We ran RPBE on Ti$_8$Si$_5$Ge$_3$ (C2/m, No. 12) (-3% biaxial strain in the (100) plane) (remark: doubtful: the average over energy may be far from the value at the Fermi level itself, and can even change the other way) and found that its density of states N(E) averaged over approximately E$_F$ ± 0.4 eV is 0.551 states/eV per atom.

When VRb$_2$As (P2$_1$2$_1$2$_1$, No. 19) is calculated with DFT (PBE), the enthalpy of formation is 0.1 eV/atom.